We ran SOGGA on AuRb3KICl2 [Pm] and found that its mean electronic relative permittivity is 2.849 and its long-wavelength refractive index (mean over directions) is 1.688.